Task: estimate the HSE06 on r2SCAN geometries result for an O atom (bonded to 2 In and 2 Ga; 2.96 Å from the defect) at an O vacancy (charge 0; the missing O was bonded to 1 In, 1 Ga and 1 Zn; nearest metals Ga at 1.8 Å, In at 2.1 Å, Zn at 2.4 Å, Ga at 2.8 Å and Ga at 3.2 Å) in InGaZnO$_{4}$ with an amorphous structure (remark: such values missed their lab check; a learned potential made the glass; it may ionize in a larger cell).
Answer: ¹⁷O quadrupolar coupling constant C_Q 2.41 MHz